DFT results

r2SCAN run on Ag₈In(100) in I4/mmm, 13.0 Å thick film finished: near-Fermi-level density of states (DOS, window half-width ≈ 0.2 eV) = 0.288 states/eV per atom
OFR2 run on Rh₂ZnGe in Fm3̄m finished: near-Fermi-level density of states (DOS, window half-width ≈ 0.2 eV) = 0.489 states/eV per atom, Fermi velocity averaged over the Fermi surface = 4.041 10⁵ m/s
r2SCAN+SOC run on Sc₂PBi in P6₃/mmc finished: near-Fermi-level density of states (DOS, window half-width ≈ 0.2 eV) = 0.455 states/eV per atom
LDA run on NiS₂, (100) film, roughly 9 Å in thickness, outermost S sites occupied by Te finished: near-Fermi-level density of states (DOS, window half-width ≈ 0.2 eV) = 0.662 states/eV per atom
r2SCAN run on Mg₅Pt₂(001) in C2/c, 11.2 Å thick film finished: near-Fermi-level density of states (DOS, window half-width ≈ 0.2 eV) = 0.381 states/eV per atom
r2SCAN+rVV10 run on Pt₄Cu in I4/m finished: near-Fermi-level density of states (DOS, window half-width ≈ 0.2 eV) = 1.159 states/eV per atom
HISS run on Ta2W2VC5 in I4/mmm, (110) surface, 6.5 Å film finished: near-Fermi-level density of states (DOS, window half-width ≈ 0.2 eV) = 0.361 states/eV per atom
HSE06 run on Ta5Rh4Pd in P4/mmm, (101) surface, 11.2 Å film finished: near-Fermi-level density of states (DOS, window half-width ≈ 0.2 eV) = 0.611 states/eV per atom
PBEsol run on CaNiCN, (100) film, around 9 Å in thickness, indices relative to the ordered structure's axes, outermost Ca exchanged for Pb (remark: doubtful) finished: near-Fermi-level density of states (DOS, window half-width ≈ 0.2 eV) = 0.300 states/eV per atom
r2SCAN run on Ta5NbMo6 in Immm, (001) surface, 20.3 Å film finished: near-Fermi-level density of states (DOS, window half-width ≈ 0.2 eV) = 0.718 states/eV per atom
r2SCAN+SOC run on BaSrCu₂Si₂(112̄0) in P3̄m1, 8.2 Å thick film finished: near-Fermi-level density of states (DOS, window half-width ≈ 0.2 eV) = 0.808 states/eV per atom
PBEsol run on YZnSn₂(100) in P4/nmm, 4.3 Å thick film finished: near-Fermi-level density of states (DOS, window half-width ≈ 0.2 eV) = 0.769 states/eV per atom
SG4 run on NiAu₂Zn(110) in P4mm, 8.1 Å thick film finished: near-Fermi-level density of states (DOS, window half-width ≈ 0.2 eV) = 0.490 states/eV per atom
HSE03 run on NiSiP₂ in P3m1 finished: near-Fermi-level density of states (DOS, window half-width ≈ 0.2 eV) = 0.265 states/eV per atom, Fermi velocity averaged over the Fermi surface = 7.099 10⁵ m/s
PBEsol run on SrY₂Ni₄Ga₂(001) in C2/m, 7.8 Å thick film (remark: doubtful) finished: near-Fermi-level density of states (DOS, window half-width ≈ 0.2 eV) = 0.643 states/eV per atom
HSE06 run on Y2ScGa6 in P6/mmm, (10-10) surface, 6.3 Å film finished: near-Fermi-level density of states (DOS, window half-width ≈ 0.2 eV) = 0.550 states/eV per atom
HSE06 run on Sc₂Mn₂CSi₂(100) in I4/mmm, 3.8 Å thick film finished: near-Fermi-level density of states (DOS, window half-width ≈ 0.2 eV) = 0.208 states/eV per atom, electron spin polarization in an energy window around EF = 99.92 %, maximum local spin moment = 4.083 μ_B
r2SCAN run on Ir4CuAl5 in P4/mmm, (110) surface, 4.2 Å film finished: near-Fermi-level density of states (DOS, window half-width ≈ 0.2 eV) = 0.525 states/eV per atom
rev-vdW-DF2+SOC run on MnSbTe in P3m1, sheet, 3-layer finished: near-Fermi-level density of states (DOS, window half-width ≈ 0.2 eV) = 0.573 states/eV per atom, maximum local spin moment = 3.034 μ_B, largest orbital moment magnitude on any atom = 0.070 μ_B
HSE06 run on Y₈RuCu₂, (110) film, around 10 Å in thickness, indices relative to the ordered structure's axes, outermost Y exchanged for Lu finished: near-Fermi-level density of states (DOS, window half-width ≈ 0.2 eV) = 0.607 states/eV per atom, electron spin polarization in an energy window around EF = -6.05 %, maximum local spin moment = 0.230 μ_B
LDA run on Ta₂MoS₅Se in Cm, sheet, layer count 1 finished: near-Fermi-level density of states (DOS, window half-width ≈ 0.2 eV) = 0.622 states/eV per atom
r2SCAN+SOC run on HfZrBi(110) in I4mm, 5.3 Å thick film (remark: doubtful) finished: near-Fermi-level density of states (DOS, window half-width ≈ 0.2 eV) = 0.942 states/eV per atom
r2SCAN+SOC run on Ta6Nb in R-3, (10-10) surface, 10.6 Å film finished: near-Fermi-level density of states (DOS, window half-width ≈ 0.2 eV) = 1.214 states/eV per atom
PBEsol run on BaY2O2 in I4/mmm finished: near-Fermi-level density of states (DOS, window half-width ≈ 0.2 eV) = 0.660 states/eV per atom, Hill shear modulus = 18.32 GPa, modulus of elasticity (Hill average) = 46.70 GPa, elastic stiffness c11 = 84.86 GPa, elastic stiffness c12 = 11.80 GPa, elastic stiffness c13 = 17.78 GPa